With DFT-r2SCAN, we obtain for BaNb2O6 (Pmma, #51) ((001)-plane biaxial strain: -1.2%) a largest Ba–ligand distance in the first coordination shell of 2.842 Å and a lattice strain Δd/d0 of the (001) planes of 0.814 %.
Calculations on Ba3Ti2O7 (Imm2, #44) ((010)-plane biaxial strain: -2%) with DFT-r2SCAN yield a largest Ba–ligand distance in the first coordination shell of 2.843 Å and a lattice strain Δd/d0 of the (010) planes of 1.508 %.
With DFT-HSE06, we obtain for BaCu2SiSe4 (I222, #23) (-0.8% [100] uniaxial strain) a largest Ba–ligand distance in the first coordination shell of 3.402 Å and an average transverse strain of 0.280 %.
With DFT-r2SCAN, we obtain for BaAs3 (C2/m, #12) (-1% [001] uniaxial strain) a largest Ba–ligand distance in the first coordination shell of 3.780 Å and an average transverse strain of 0.258 %.
Calculations on Ba3Ga4Ge2 (C2/m) (-1.5% biaxial strain in the (001) plane) with DFT-r2SCAN (remark: doubtful) yield a largest Ba–ligand distance in the first coordination shell of 3.636 Å.
Calculations on BaGe3Te4 (Pm, #6) ((100)-plane biaxial strain: +1.5%) with DFT-r2SCAN yield a largest Ba–ligand distance in the first coordination shell of 3.747 Å and a lattice strain Δd/d0 of the (100) planes of -1.957 %.
With DFT-r2SCAN, we obtain for BaNiPb2 (Cmcm, #63) (+0.5% [100] uniaxial strain) a largest Ba–ligand distance in the first coordination shell of 3.887 Å and an average transverse strain of -0.121 %.
With DFT-PBEsol, we obtain for ordered Ba0.5Sr0.5O2 (C2/m, #12) (under an applied pressure of 4 GPa) a largest Ba–ligand distance in the first coordination shell of 2.680 Å and a ΔV/V of -6.953 %.
With DFT-r2SCAN, we obtain for BaSrMg2In6 (C222) (-4.5% biaxial strain in the (001) plane) a largest Ba–ligand distance in the first coordination shell of 3.848 Å and a lattice strain Δd/d0 of the (001) planes of 3.513 %.
With DFT-r2SCAN, we obtain for Ba2GaSe (Cmcm, #63) a largest Ba–ligand distance in the first coordination shell of 3.513 Å.
With DFT-HSE06, we obtain for Ba2UP2O10 (C2/m, #12) ((100)-plane biaxial strain: +0.75%) a largest Ba–ligand distance in the first coordination shell of 3.342 Å and a lattice strain Δd/d0 of the (100) planes of -0.540 %.
With DFT-r2SCAN, we obtain for BaRu2Ge2 (Fddd, #70) ((010)-plane biaxial strain: +3%) a largest Ba–ligand distance in the first coordination shell of 3.792 Å and a lattice strain Δd/d0 of the (010) planes of -2.347 %.
Calculations on Ba2SnTe3 (C2/c, #15) ((001)-plane biaxial strain: -1.5%) with DFT-HSE06 yield a largest Ba–ligand distance in the first coordination shell of 3.517 Å and a lattice strain Δd/d0 of the (001) planes of 0.992 %.
Calculations on Ba5SnS6 (C2/m, #12) ((100)-plane biaxial strain: +3%) with DFT-HSE06 yield a largest Ba–ligand distance in the first coordination shell of 3.292 Å and a lattice strain Δd/d0 of the (100) planes of -2.916 %.
Calculations on BaCaPb (Pnma) (at 3 GPa) with DFT-r2SCAN yield a largest Ba–ligand distance in the first coordination shell of 4.510 Å and a ΔV/V of -8.569 %.
Calculations on BaTi2O5 (Pnma, #62) (+1.6% [010] uniaxial strain) with DFT-r2SCAN yield a largest Ba–ligand distance in the first coordination shell of 3.087 Å and an average transverse strain of -0.645 %.
Calculations on BaPbSn2O6 (Amm2, #38) ((001)-plane biaxial strain: -0.5%) with DFT-r2SCAN yield a largest Ba–ligand distance in the first coordination shell of 3.064 Å and a lattice strain Δd/d0 of the (001) planes of 0.431 %.
With DFT-r2SCAN, we obtain for BaSr3Pt4Te4 (C2/m, #12) (+1% [010] uniaxial strain) a largest Ba–ligand distance in the first coordination shell of 3.539 Å and an average transverse strain of -0.351 %.
Calculations on ordered BaSn0.75Ge2.25 (Cm, #8) (+0.8% [001] uniaxial strain) with DFT-r2SCAN yield a largest Ba–ligand distance in the first coordination shell of 4.332 Å and an average transverse strain of -0.216 %.
Calculations on BaAg2SiO3Se (Cmm2, #35) ((100)-plane biaxial strain: -2%) with DFT-HSE06 yield a largest Ba–ligand distance in the first coordination shell of 2.870 Å and a lattice strain Δd/d0 of the (100) planes of 1.893 %.
With DFT-HSE06, we obtain for BaCaNH (P63mc, #186) (+2.4% strain along [0001], no Poisson relaxation) (remark: doubtful: two programs disagree under PBEsol) a largest Ba–ligand distance in the first coordination shell of 2.708 Å.